Calculated properties

* InGaZnO4 (amorphous, 6.9 surface OH per nm²), surface Ga atom (bonded to 4 O, and to S of the adsorbate; 2.4 Å below the adsorbate-free surface's top heavy atom) beside intact adsorbed EtSH, 0.86 nm⁻² coverage: HSE06 ΔSCF on r2SCAN+rVV10 geometries (remark: its lab check passed, but had no case like this; one small patch, and a learned potential made the glass; the surface is metastable, as it has a lower form) core-level Ga 2p3/2 binding-energy shift (relative to the substrate's own line) 0.51 eV